Computed values

Se-for-N substitution at a threefold N bonded to two Si and one Ga, close to the interface between Si3N4 and the polar faces of Al0.25Ga0.75N, 1.3 Å into the amorphous Si3N4 from interface 1, the metal face, (0001), of Al0.25Ga0.75N against Si3N4 by TASK (remark: one site in one model; one charge is only metastable; the glass itself may hold the carrier; the defect moves or rebonds away from this site; the same calculation in HSE06 missed its lab check) => trap energy ET − EV for the +2/+1 transition, with respect to the Al0.25Ga0.75N valence band 0.73 eV, trap energy ET − EV for the +2/0 transition, with respect to the Al0.25Ga0.75N valence band 0.65 eV
N_O near the SiO2/Al0.25Ga0.75N heterointerface on the polar faces, 1.1 Å into the amorphous SiO2 from interface 1, the metal face, (0001), of Al0.25Ga0.75N against SiO2, at a site bonded to 1 Al + 1 Si by HSE06 hybrid DFT (remark: one site in one model; one charge is only metastable; this method missed its lab check) => trap energy ET − EV for the +3/+2 transition, with respect to the Al0.25Ga0.75N valence band -0.18 eV, E_CBM(Al0.25Ga0.75N) − ε(+3/+2) 3.90 eV, ε(+3/+2) − E_VBM, a-SiO2 0.81 eV, E_CBM(a-SiO2) − ε(+3/+2) 6.66 eV
O on N's site with added H near the interface of Al2O3 on Al0.25Ga0.75N(0001), 3.6 Å into the Al0.25Ga0.75N from interface 1, the Ga face, (0001), of Al0.25Ga0.75N against Al2O3 by TASK (remark: one site in one model; a metastable level in HSE06; the passivant doesn't stay bonded at the defect; the same calculation in HSE06 missed its lab check) => trap energy ET − EV for the +2/+1 transition, with respect to the Al0.25Ga0.75N valence band 3.03 eV, trap energy ET − EV for the +1/0 transition, with respect to the Al0.25Ga0.75N valence band 0.60 eV